In experiments on HgO (montroydite, Pnma), the band gap is 1.9 eV. When cinnabar-type HgO (P3₁21) is calculated with r²SCAN, the computed band gap is 1.73 eV.